First-principles data

crystal; symmetry; theory; remark; highest phonon wavenumber at q = 0 (without LO–TO splitting) [1/cm]
HfNbSi; Ima2; PET-OMat-S (machine-learned potential); without LO-TO splitting; 367